DFT results

We ran LAK on CdInAlO₄ (R3m, #160) (+1.5% biaxial strain in the (0001) plane) (remark: doubtful) and found that its hole conductivity effective mass (directional harmonic mean) is 3.970 m_0.

When InGaZnO4 (R3m) (-2% uniaxial strain along [11-20]) is calculated with DFT-PBEsol (remark: doubtful), the hole conductivity effective mass (directional harmonic mean) is 0.999 m_0.

We ran RPBE on In₇GaP₆As₂ (Pm, #6) and found that its hole conductivity effective mass (directional harmonic mean) is 0.140 m_0.

We ran DFT-PBE on GeSi₂ (Cm, #8) (+0.8% uniaxial strain along [010]) and found that its hole conductivity effective mass (directional harmonic mean) is 0.248 m_0, its strain energy is 0.559 meV/atom and its tension-positive uniaxial stress is 0.990 GPa.

When 51R-SiC (R3m) (+1.5% biaxial strain in the (0001) plane, other dimensions held) is calculated with DFT-PBEsol, the hole conductivity effective mass (directional harmonic mean) is 0.521 m_0, the strain energy is 8.461 meV/atom and the half-trace of the in-plane stress tensor (compression negative) is 8.534 GPa. As measured, unstrained SiC (phase not stated) has a hole mass of 1 m_e (mean value).

We ran DFT-r2SCAN on SrPbTi₂O₆ (P4/mmm, #123) (-0.75% biaxial strain in the (001) plane) (remark: doubtful) and found that its hole conductivity effective mass (directional harmonic mean) is 1.395 m_0.

When wurtzite-derived ZnSiN₂ (+1.5% uniaxial strain along [100], other dimensions held) is calculated with r²SCAN+rVV10, the hole conductivity effective mass (directional harmonic mean) is 1.133 m_0.

We ran DFT-PBEsol on GeSiO₄ (I4̄, #82) (+2.4% biaxial strain in the (110) plane, other dimensions held) (remark: doubtful) and found that its hole conductivity effective mass (directional harmonic mean) is 5.205 m_0.

We ran WC on BiSbSe3 (C2) (remark: doubtful: the gap is so narrow that the bands may be inverted) and found that its hole conductivity effective mass (directional harmonic mean) is 0.514 m_0.

We ran r²SCAN+rVV10 on huebnerite MnWO₄ and found that its hole conductivity effective mass (directional harmonic mean) is 0.950 m_0 and its maximum local spin moment is 4.440 Bohr magnetons. Experiment gives MnWO4 (P2/c) an ordered moment of 4.42 μB (for Mn).

We ran PBE+rVV10L on Zr₃GeO₈ (C2/m, #12) and found that its hole conductivity effective mass (directional harmonic mean) is 2.079 m_0.

When Mg₃Al₂N₄ (C2/c, #15) is calculated with DFT-PBEsol, the hole conductivity effective mass (directional harmonic mean) is 0.742 m_0.

We ran DFT (LDA) on Al₂PAs (R3m, #160) and found that its hole conductivity effective mass (directional harmonic mean) is 0.282 m_0, its Voigt–Reuss–Hill shear modulus is 45.91 GPa, its Hill-averaged Young's modulus is 115.9 GPa, its C11 is 151.3 GPa and its C12 is 50.85 GPa.

We ran GLLB-SC on MoWO₆ (P4mm, #99) (-3.6% uniaxial strain along [110]) (remark: doubtful: the cells may differ in a second way, such as a distortion that only some of them made, so their differences needn't come from the stated change) and found that its hole conductivity effective mass (directional harmonic mean) is 2.180 m_0.

We ran DFT-PBE on ScInN2 (R-3m) and found that its hole conductivity effective mass (directional harmonic mean) is 0.412 m_0, its Voigt–Reuss–Hill shear modulus is 101.1 GPa, its Hill-averaged Young's modulus is 255.0 GPa, its C11 is 356.3 GPa and its C12 is 102.3 GPa.

We ran DFT-PBE on K₄NaAgCl₆ (Cmmm, #65) (+2.25% shear strain between [010] and [001]) (remark: doubtful) and found that its hole conductivity effective mass (directional harmonic mean) is 1.905 m_0.

We ran DFT-r2SCAN on Pb₂ZrTiO₆ (Amm2, #38) and found that its hole conductivity effective mass (directional harmonic mean) is 0.575 m_0.

When Na₄PbO₄ (P1̄, #2) (on the lattice of Na4SnO4) is calculated with DFT-PBEsol (remark: doubtful), the hole conductivity effective mass (directional harmonic mean) is 1.408 m_0.

We ran revPBE+D3(BJ) on SnO (Pmn21) (+1% uniaxial strain along [001]) (remark: doubtful: it relaxed to a cell whose proportions differ from the given one's by over 8%) and found that its hole conductivity effective mass (directional harmonic mean) is 1.070 m_0, its strain energy is 0.181 meV/atom and its tension-positive uniaxial stress is 0.348 GPa.

We ran DFT-r2SCAN on Ba₃Ti₂SnO₉ (Cmmm, #65) (+3.38% shear strain between [010] and [100]) (remark: doubtful) and found that its hole conductivity effective mass (directional harmonic mean) is 1.257 m_0.

We ran DFT (LDA) on Ba2ZrTiO6 (Fm-3m) (-1.5% uniaxial strain along [110], other dimensions held) (remark: doubtful) and found that its hole conductivity effective mass (directional harmonic mean) is 1.153 m_0.

We ran WC on ScGa₂AlS₆ (R3, #146) and found that its hole conductivity effective mass (directional harmonic mean) is 0.957 m_0.

We ran MS2 on YScInN₃ (Imm2, #44) and found that its hole conductivity effective mass (directional harmonic mean) is 0.595 m_0.

We ran DFT-PBEsol on Zr₃SiO₈ (P2/m, #10) and found that its hole conductivity effective mass (directional harmonic mean) is 2.087 m_0.